Calculated properties

## InAlHgTe4 (space group C2)
HSE results
remark: doubtful: it includes the strain energy of another functional's geometry
mixing enthalpy with respect to I-4 HgAl2Te4 and I-4 HgIn2Te4: 0.777 meV atom⁻¹